layered hexagonal (held flat) AlN with B on 4.17% of the cation sites and Y on 4.17% of the cation sites, stress-free, one quasi-random Al44B2Y2N48 cell by r²SCAN+rVV10 (remark: not checked against measurements) => energy relative to the wurtzite-type (B4) structure 261.8 meV per formula unit
zinc-blende-type ZnS alloyed with Cd at a cation fraction of 41.7%, stress-free, one quasi-random Zn28Cd20S48 cell by HSE06 on r²SCAN+rVV10 geometries (remark: not checked against measurements) => energy relative to the wurtzite-type (B4) structure -4.0 meV per formula unit
(Li, Hf) co-doped layered hexagonal GaN with 2.08% Li and 4.17% Hf on the cation sites, layers held flat, stress-free, one quasi-random Ga45Hf2LiN48 cell by DFT (PBEsol) (remark: not checked against measurements) => energy relative to the wurtzite-type (B4) structure 393.4 meV per formula unit
rock salt AlN with As on 8.33% of the anion sites, stress-free, Al48N44As4 cell by DFT-LDA (remark: the same calculation in r2SCAN+rVV10 missed its lab check) => energy relative to the wurtzite-type (B4) structure 363.7 meV per formula unit
Zr-substituted ZnO in the zinc blende structure, 4.17% of cation sites, charge-balanced by empty cation sites (4.17% of cation sites), stress-free, one quasi-random Zn44Zr2O48 cell by r2SCAN meta-GGA (remark: not checked against measurements) => energy relative to the wurtzite-type (B4) structure 3.2 meV per formula unit
layered hexagonal (held flat) GaN with Ca on 4.17% of the cation sites and Sn on 4.17% of the cation sites, stress-free, one quasi-random Ga44Ca2Sn2N48 cell by DFT (PBEsol) (remark: not checked against measurements) => energy relative to the wurtzite-type (B4) structure 419.7 meV per formula unit
Zr-substituted Zn$_{0.67}$Mg$_{0.33}$O in the zinc blende structure, 2.08% of cation sites, charge-balanced by empty cation sites (2.08% of cation sites), stress-free, one quasi-random Zn30Mg16ZrO48 cell by DFT-LDA (remark: not checked against measurements) => energy relative to the wurtzite-type (B4) structure 39.6 meV per formula unit
(Li, Si) co-doped layered hexagonal AlN with 2.08% Li and 4.17% Si on the cation sites, layers held flat, stress-free, one quasi-random Al45Si2LiN48 cell by DFT-LDA (remark: not checked against measurements) => energy relative to the wurtzite-type (B4) structure 179.3 meV per formula unit
sphalerite-structure AlN:(Zn,Sn) with 4.17 at.% Zn and 4.17 at.% Sn relative to all cations, stress-free, one quasi-random Al44Zn2Sn2N48 cell by r²SCAN+rVV10 (remark: not checked against measurements) => energy relative to the wurtzite-type (B4) structure 50.8 meV per formula unit
cubic rocksalt (B1) ZnO doped with aluminum on 8.33% of the cation sites, charge-balanced by vacancies on 4.17% of the cation sites, stress-free, one quasi-random Zn42Al4O48 cell by DFT-LDA (remark: the same calculation in r2SCAN+rVV10 missed its lab check) => energy relative to the wurtzite-type (B4) structure 142.9 meV per formula unit
rock salt ZnO with S on 2.08% of the anion sites, stress-free, Zn48O47S cell by r²SCAN+rVV10 (remark: this method missed its lab check) => energy relative to the wurtzite-type (B4) structure 173.3 meV per formula unit
zinc blende GaN with P on 4.17% of the anion sites, stress-free, Ga48P2N46 cell by r²SCAN+rVV10 (remark: not checked against measurements) => energy relative to the wurtzite-type (B4) structure 12.5 meV per formula unit
sphalerite-structure AlN:(Be,Hf) with 8.33 at.% Be and 8.33 at.% Hf relative to all cations, stress-free, one quasi-random Al40Be4Hf4N48 cell by DFT (PBEsol) (remark: not checked against measurements) => energy relative to the wurtzite-type (B4) structure 40.9 meV per formula unit
(Li, Hf) co-doped layered hexagonal GaN with 8.33% Li and 16.7% Hf on the cation sites, layers held flat, stress-free, one quasi-random Ga36Hf8Li4N48 cell by r2SCAN meta-GGA (remark: not checked against measurements) => energy relative to the wurtzite-type (B4) structure 272.5 meV per formula unit
sphalerite-structure AlN:(Ga,Y) with 16.7 at.% Ga and 16.7 at.% Y relative to all cations, stress-free, one quasi-random Al32Ga8Y8N48 cell by HSE06 on r²SCAN+rVV10 geometries (remark: not checked against measurements) => energy relative to the wurtzite-type (B4) structure 57.4 meV per formula unit
zinc blende AlN with Sb on 8.33% of the cation sites, stress-free, one quasi-random Al44Sb4N48 cell by r²SCAN+rVV10 (remark: not checked against measurements) => energy relative to the wurtzite-type (B4) structure 32.3 meV per formula unit
rock salt GaN with Be on 25% of the cation sites and Hf on 25% of the cation sites, stress-free, one quasi-random Ga24Be12Hf12N48 cell by HSE06 on r²SCAN+rVV10 geometries (remark: the same calculation in r2SCAN+rVV10 missed its lab check) => energy relative to the wurtzite-type (B4) structure 426.4 meV per formula unit
layered hexagonal (held flat) AlN with Mg on 12.5% of the cation sites and Zr on 12.5% of the cation sites, with the dopants filling whole columns along c, stress-free, Al36Mg6Zr6N48 cell by HSE06 on r²SCAN+rVV10 geometries (remark: not checked against measurements) => energy relative to the wurtzite-type (B4) structure 149.5 meV per formula unit
layered hexagonal (held flat) AlN with Be on 18.8% of the cation sites and compensating vacancies on 6.25% of the N sites, stress-free, one quasi-random Al39Be9N45 cell by r²SCAN+rVV10 (remark: not checked against measurements) => energy relative to the wurtzite-type (B4) structure 174.3 meV per formula unit
zinc blende ZnO with Mn on 16.7% of the cation sites, stress-free, one quasi-random Zn40Mn8O48 cell by r2SCAN meta-GGA (remark: not checked against measurements; a structure has almost no gap, so the k-mesh may be too coarse; an electronic state is unsure) => energy relative to the wurtzite-type (B4) structure 17.0 meV per formula unit
Ca+Sn co-substituted rocksalt AlN (cation-site fractions: 12.5% Ca, 12.5% Sn), stress-free, one quasi-random Al36Ca6Sn6N48 cell by r²SCAN+rVV10 (remark: this method missed its lab check) => energy relative to the wurtzite-type (B4) structure 343.1 meV per formula unit
sphalerite-structure Al$_{0.75}$Sc$_{0.25}$N:(Mg,Hf) with 8.33 at.% Mg and 8.33 at.% Hf relative to all cations, stress-free, one quasi-random Al28Sc12Hf4Mg4N48 cell by DFT (PBEsol) (remark: not checked against measurements) => energy relative to the wurtzite-type (B4) structure 112.6 meV per formula unit
(Be, Ge) co-doped layered hexagonal AlN with 4.17% Be and 4.17% Ge on the cation sites, layers held flat, stress-free, one quasi-random Al44Be2Ge2N48 cell by r2SCAN meta-GGA (remark: not checked against measurements) => energy relative to the wurtzite-type (B4) structure 255.9 meV per formula unit
rock-salt ZnS doped with 16.7 at.% Mg (cation basis), stress-free, one quasi-random Zn40Mg8S48 cell by HSE06 on r²SCAN+rVV10 geometries (remark: the same calculation in r2SCAN+rVV10 missed its lab check) => energy relative to the wurtzite-type (B4) structure 517.6 meV per formula unit
Ca-doped AlN in the planar-constrained layered hexagonal phase (12.5% cation substitution, compensating vacancies at 4.17% of N sites), stress-free, one quasi-random Al42Ca6N46 cell by r²SCAN+rVV10 (remark: not checked against measurements) => energy relative to the wurtzite-type (B4) structure 182.8 meV per formula unit
sphalerite-structure Al$_{0.67}$Sc$_{0.33}$N:(Ca,Hf) with 4.17 at.% Ca and 4.17 at.% Hf relative to all cations, stress-free, one quasi-random Al28Sc16Hf2Ca2N48 cell by HSE06 on r²SCAN+rVV10 geometries (remark: not checked against measurements) => energy relative to the wurtzite-type (B4) structure 128.1 meV per formula unit
Li+Si co-substituted rocksalt GaN (cation-site fractions: 4.17% Li, 8.33% Si), stress-free, one quasi-random Ga42Si4Li2N48 cell by r²SCAN+rVV10 (remark: this method missed its lab check) => energy relative to the wurtzite-type (B4) structure 824.9 meV per formula unit
sphalerite-structure ZnO:(Li,Al) with 16.7 at.% Li and 16.7 at.% Al relative to all cations, stress-free, one quasi-random Zn32Li8Al8O48 cell by r²SCAN+rVV10 (remark: not checked against measurements) => energy relative to the wurtzite-type (B4) structure -4.7 meV per formula unit
zinc-blende-type BeO alloyed with Zn at a cation fraction of 50%, stress-free, one quasi-random Be24Zn24O48 cell by HSE06 on r²SCAN+rVV10 geometries (remark: not checked against measurements) => energy relative to the wurtzite-type (B4) structure 16.5 meV per formula unit
rock salt Al0.75Sc0.25N with Zn on 2.08% of the cation sites and Zr on 2.08% of the cation sites, stress-free, one quasi-random Al34Sc12ZrZnN48 cell by HSE06 on r²SCAN+rVV10 geometries (remark: the same calculation in r2SCAN+rVV10 missed its lab check) => energy relative to the wurtzite-type (B4) structure 168.8 meV per formula unit
layered hexagonal (held flat) ZnO with Na on 4.17% of the cation sites and compensating vacancies on 2.08% of the O sites, stress-free, one quasi-random Zn46Na2O47 cell by HSE06 on r²SCAN+rVV10 geometries (remark: not checked against measurements) => energy relative to the wurtzite-type (B4) structure 108.1 meV per formula unit
layered hexagonal (held flat) AlN with Be on 8.33% of the cation sites and Sn on 8.33% of the cation sites, stress-free, one quasi-random Al40Be4Sn4N48 cell by DFT-LDA (remark: not checked against measurements) => energy relative to the wurtzite-type (B4) structure 226.2 meV per formula unit